Simulation summary

According to GGA-PBEsol, Sb on C's site in C (space group Fd-3m) (neutral, 1 unpaired electron) (remark: rough, as its electronic state depends on the k-points) has a distance between Sb and its 4 nearest C neighbours of 1.89 Å.